compound; case; method; remark; energy above the polar orthorhombic phase (Pca2_1) [meV per formula unit]
tetragonal (P42/nmc) HfO2 with N on 3.12% of the anion sites and F on 3.12% of the anion sites; stress-free, Hf32O60N2F2 cell; PBEsol; "the same calculation in r2SCAN+rVV10 missed its lab check; the tetragonal cell is distorted, and is tetragonal only on average"; 59.6
monoclinic ZrO₂:S (P21/c, S on 3.12% of anion sites); supercell of Zr₃₂O₆₂S₂, σij = 0 for all components; LDA; not checked against measurements; -48.3
antipolar orthorhombic (Pbca) Hf0.5Zr0.5O2 with Y on 6.25% of the cation sites and W on 3.12% of the cation sites; stress-free, one quasi-random Zr15Hf14Y2WO64 cell; PBEsol; not checked against measurements; -13.5
La-doped antipolar Pbca HfO₂ (La on 6.25% of cation sites, compensating vacancies on 1.56% of O sites) with the dopants filling adjacent cation planes normal to the polar-phase b axis one after another; supercell of Hf₃₀La₂O₆₃, σij = 0 for all components; HSE06 on r²SCAN+rVV10 geometries; not checked against measurements; -12.1
Tm-doped tetragonal (P42/nmc) ZrO₂ with Tm on 18.8% of cation sites and compensating vacancies on 4.69% of O sites; no applied stress, one SQS realization with cell contents Zr₂₆Tm₆O₆₁; PBEsol; "the same calculation in r2SCAN+rVV10 missed its lab check; the polar phase is strongly distorted; nearer to cubic than to tetragonal"; -64.8
tetragonal (P42/nmc) ZrO₂ co-doped with 3.12 at.% Sr and 3.12 at.% W (cation basis); no applied stress, one SQS realization with cell contents Zr₃₀SrWO₆₄; LDA; the same calculation in r2SCAN+rVV10 missed its lab check; -2.5